First-principles data

Task: estimate the rVV10 result for Br5 Ca1 I1 Th1 (P1).
Answer: K_0 18 GPa

Q: What does PBEsol give for Nb1 O4 Sc1 (P21/c)?
A: The K_0 is 200 GPa.

Q: What does PET-OMat-S (machine-learned potential) give for Ba1 Ca1 Ge2 Zn2 (P-3m1)?
A: The K_0 is 41 GPa.

Task: estimate the PBEsol result for Na6 O1 Te2 (P-3m1).
Answer: K_0 26 GPa

Task: estimate the PBEsol result for Cu1 Mo1 Zr2 (Fm-3m).
Answer: K_0 149 GPa

Task: estimate the SG4 result for Al1 Co4 Nb1 (F-43m).
Answer: K_0 240 GPa

Q: What does PET-OMat-S (machine-learned potential) give for Co3 Fe1 N2 Ni2 Zn2 (Fmmm)?
A: The K_0 is 160 GPa.

Q: What does SevenNet-0 (machine-learned potential) give for Al5N3O3 (Pmm2)?
A: The K_0 is 126 GPa.

Q: What does PET-OMat-S (machine-learned potential) give for Cl6 Si1 Tl2 (Fm-3m)?
A: The K_0 is 14 GPa.

Q: What does PBEsol give for Ba1 Pb1 Se2 (P63/mmc)?
A: The K_0 is 45 GPa.

Q: What does LDA give for B2 Ge1 Mg1 O6 (R-3)?
A: The K_0 is 174 GPa.

Task: estimate the r2SCAN result for Na4 S3 Se3 Zr2 (Cm).
Answer: K_0 38 GPa

Q: What does PET-OMat-S (machine-learned potential) give for Ca3 Ga2 Mg6 Sr1 (R3m)?
A: The K_0 is 28 GPa.

Task: estimate the HSE06 result for Cu1 Ir2 Sc3 (P4/mmm).
Answer: K_0 133 GPa

Task: estimate the HSE06 result for Ba2CuSe3 (Immm).
Answer: K_0 41 GPa

Q: What does PBEsol give for Ca1 Hg1 Na1 Sb1 (F-43m)?
A: The K_0 is 36 GPa.

Q: What does PBEsol give for Fe1 La1 O6 Ra2 (Fm-3m) (remark: not the ground state)?
A: The K_0 is 136 GPa.

Task: estimate the EAM (force field) result for Ti3Ta6MoW2 (Immm).
Answer: K_0 184 GPa

Q: What does PBEsol give for Mg2 Sc2 Zr1 (I4/mmm)?
A: The K_0 is 55 GPa.

Q: What does MACE-MPA-0 (machine-learned potential) give for YInGe2O7 (C2)?
A: The K_0 is 120 GPa.

Q: What does PBEsol give for As1 Be4 K4 P3 (Imm2)?
A: The K_0 is 47 GPa.

Q: What does SG4 give for Mg3 Pd2 (P-3m1)?
A: The K_0 is 75 GPa.

Task: estimate the vdW-DF3-opt1 result for Al5 Mn1 (P-62m).
Answer: K_0 117 GPa

Q: What does SevenNet-0 (machine-learned potential) give for In1 N4 Sc2 Y1 (Pmm2)?
A: The K_0 is 178 GPa.